First-principles data

Calculations on V$_4$InC$_2$Sb in No. 187 with DFT (PBEsol) yield a lowest optical phonon at the zone centre (negative if imaginary) of 74.91 cm⁻¹, a resistivity from phonons at 300 K (in the basal plane) of 41.91 μΩ cm, a resistivity from phonons at 300 K (along c) of 125.5 μΩ cm, an electron-phonon coupling constant λ of 0.640 and an electrons' mean free path at 300 K of 2.832 nm.

Calculations on Li$_4$BaSb$_2$ in No. 166 with PET-MAD-S 1.6 (machine-learned potential) yield a lowest optical phonon at the zone centre (negative if imaginary) of 61.44 cm⁻¹.